We ran r2SCAN on the 12 O atoms (those within 4 Å of the defect) at interstitial H (charge -1; as H on metal; nearest metals In at 1.8 Å, Zn at 2.1 Å, In at 2.8 Å, Ga at 3.1 Å and Zn at 3.3 Å) in amorphous InGaZnO4 quenched at 270 K/ps (remark: not checked against measurements; a learned potential made the glass; usually not the lowest form at this charge; includes a lasting rearrangement of the glass; without the cell's charged background, about 0.2 eV higher per unit of positive charge) and found that its average initial-state O 1s core-level binding energy shift relative to the same atoms in the defect-free structure is -0.03 eV.